1. HfS2 [R-3m]: hybrid DFT (HSE06) computed minimum direct band gap 2.756 eV
2. monoclinic CdAuKS2 [#13]: hybrid DFT (HSE06) computed minimum direct band gap 3.449 eV